When TiSi2 (Fddd) is measured, the work function is 3.95 eV. When the (100) face of C49 titanium disilicide in Cmcm (film 7.1 angstroms in thickness) is calculated with PBE, the WF is 4.29 eV. When the (001) face of rocksalt yttrium antimonide in Fm3̄m (film 18.6 angstroms in thickness) is calculated with WC, the WF is 4.23 eV. We ran PBEsol on the (110) face of CsCl-type IrAl (film 4.2 angstroms in thickness) and found that its WF is 5.09 eV. When the (110) face of TiCoNiAl in P4mm (film 6.2 angstroms in thickness) is calculated with r2SCAN, the WF is 4.48 eV. As measured, CoSi2 (Fm-3m) has a work function of 4.55 eV (polycrystal). When the (110) face of fluorite-type cobalt disilicide in Fm3̄m (film 3.8 angstroms in thickness) is calculated with LDA, the WF is 4.97 eV. When the (112̄0) face of WMo₂C₃ in P6̄m2 (film 8.6 angstroms in thickness) is calculated with PBEsol, the WF is 4.24 eV. We ran PBEsol on the (100) face of TaIrSi₂ in Pmn2₁ (film 8.3 angstroms in thickness) and found that its WF is 4.77 eV. We ran r2SCAN+rVV10 on the (010) face of W₃Ag in Cmmm (film 4.4 angstroms in thickness) and found that its WF is 4.60 eV. We ran LDA on the (010) face of Ti₃Cr₃S in Cm (film 7.6 angstroms in thickness) (remark: doubtful) and found that its WF is 3.52 eV. We ran PBEsol on the (110) face of MnNi₄ in I4/mmm (film 6.9 angstroms in thickness) (remark: doubtful) and found that its WF is 5.04 eV. When the (110) face of ordered CuHg₀.₅Zn₀.₅ in Pmmm (film 4.3 angstroms in thickness) is calculated with PW91, the WF is 4.39 eV. When the (101) face of Zr₂Al in I4/mcm (film 4.2 angstroms in thickness) is calculated with r2SCAN, the WF is 3.74 eV.